Simulation summary

According to PBEsol, SrGeBr (space group R-3m) has a B0 of 25 GPa.

At the PET-OMat-S (machine-learned potential) level, ZrV4Mo3 (space group #123) shows a B0 of 174 GPa.

At the PBEsol level, Cs2Au2Te5Se (space group #5) shows a B0 of 17 GPa.

According to SevenNet-0 (machine-learned potential), BeCd3Se2Te2 (space group #5) has a B0 of 42 GPa.